Computed values

r²SCAN ΔSCF on HSE06 geometries gives an O atom (bonded to 2 Hf at 2.04 to 2.17 Å and 1 In at 2.32 Å; 0.3 Å into the amorphous In2O3 from the interface) in a stack of a-HfO2 on a-In2O3 (remark: atoms' shifts narrowly missed their lab check; one small model of the interface) an O 1s binding energy shift relative to the average inside the amorphous In2O3 of -0.22 eV. r²SCAN ΔSCF gives an O-site vacancy neighboring a S-on-O substitution in ZnO (charge 0, atom: O with 4 Zn at 1.96 to 1.97 Å, 3.3 Å from the defect) (remark: such values missed their lab check) a ΔBE(O 1s) vs. defect-free bulk of -0.05 eV, an initial-state term of ΔEB(O 1s) (defective minus perfect crystal) of -0.06 eV and a final-state relaxation contribution to the O 1s BE shift from the perfect-lattice value of 0.01 eV. PBEsol ΔSCF on r²SCAN+rVV10 geometries gives an O atom (in C7H7O; bonded to C, and to Si of the surface) of reacted benzaldehyde (turned into C7H7O (with H from the slab, on Si)) on Si0.5Ge0.5(100)-(2×1) slab whose dimer atoms each carry one H (surface coverage 0.82 nm⁻²) (remark: not checked against measurements; one random arrangement of the alloy; other products may be lower) a core-level O 1s binding-energy shift (relative to O bonded to C in gaseous benzaldehyde) of -1.02 eV. HSE06 ΔSCF on r²SCAN geometries gives an O atom (neighbours Ga at 1.87 Å (which has 4 O), In at 2.02 Å (4 O), Zn at 2.17 Å (4 O); 1.84 Å from the defect) at an O vacancy (charge +2; the missing O was bonded to 1 In, 2 Ga and 1 Zn; nearest metals Ga at 1.9 Å, Ga at 2.0 Å, Zn at 2.1 Å, In at 2.5 Å and Zn at 3.7 Å) in underdense amorphous InGaZnO4 of density 5.24 g/cm³ (remark: not checked against measurements; a learned potential made the glass; includes a lasting rearrangement of the glass; without the cell's charged background, about 0.2 eV higher per unit of positive charge) a XPS chemical shift ΔEb of the O 1s level relative to its mean in the defect-free film of -0.08 eV. r²SCAN ΔSCF predicts that an O atom (neighbours Ga at 1.85 Å (which has 3 O), Zn at 2.03 Å (5 O), In at 2.26 Å (6 O), In at 2.33 Å (5 O); 2.81 Å from the defect) at an O vacancy holding one H (charge +1; as H on metal; the missing O was bonded to 2 In, 1 Ga and 1 Zn; nearest metals Ga at 1.9 Å, In at 2.4 Å, In at 2.5 Å, Zn at 2.6 Å and In at 3.4 Å) in a-InGaZnO (In:Ga:Zn = 3:1:1) (remark: not checked against measurements; a learned potential made the glass; without the cell's charged background, about 0.2 eV higher per unit of positive charge) has a XPS chemical shift ΔEb of the O 1s level relative to its mean in the defect-free film of 0.11 eV. r²SCAN ΔSCF on HSE06 geometries gives an O atom (bonded to 2 Al at 1.78 to 1.90 Å and 1 In at 2.05 Å; 4.7 Å from the defect's centre; 1.4 Å into the amorphous Al2O3 from the interface) at an O vacancy (charge 0; 4.5 Å into the amorphous Al2O3 from the interface) in a stack of overlayer of Al2O3 on (001)-oriented In0.5Ga0.5As terminated by cations (remark: atoms' shifts narrowly missed their lab check; one small model of the interface; the alloy is an ordered stand-in) an O 1s BE shift (reference: mean peak position inside the amorphous Al2O3, defect absent) of -0.62 eV. r²SCAN ΔSCF gives an O atom (neighbours Zn at 1.91 Å (which has 4 O), Zn at 1.97 Å (4 O), Zn at 2.07 Å (4 O), In at 2.20 Å (5 O); 2.55 Å from the defect) at interstitial H (charge -1; as H on metal; nearest metals Zn at 1.7 Å, In at 1.8 Å, Zn at 2.5 Å, In at 2.8 Å and Zn at 3.3 Å) in amorphous In-Zn-O with In:Zn = 1:1 (remark: not checked against measurements; a learned potential made the glass; usually not the lowest form at this charge; without the cell's charged background, about 0.2 eV higher per unit of positive charge) a XPS chemical shift ΔEb of the O 1s level relative to its mean in the defect-free film of -0.15 eV. HSE06 ΔSCF on r²SCAN geometries gives an O atom (of a hydroxyl; neighbours Zn at 2.04 Å (which has 5 O), Zn at 2.09 Å (4 O), In at 2.22 Å (6 O); H at 1.011 Å; 1.01 Å from the defect) at an O vacancy holding two H (charge +2; as one H on metal and a hydroxyl; the missing O was bonded to 2 In and 1 Ga; nearest metals Ga at 1.7 Å, In at 2.1 Å, Zn at 3.2 Å, In at 3.3 Å and Zn at 3.4 Å) in a-InGaZnO (In:Ga:Zn = 5:1:6) (remark: a learned potential made the glass; without the cell's charged background, about 0.2 eV higher per unit of positive charge) a XPS chemical shift ΔEb of the O 1s level relative to its mean in the defect-free film of 1.48 eV.